With PBEsol, we obtain for Si: silicon with 3 N added, in charge state +1, structure 04274c an energy from the start of -0.28 eV.
Calculations on HfO2: monoclinic HfO2 with 1 O and 4 H added, in charge state +2, structure 0f581f with PBEsol yield an energy from the start of -0.58 eV.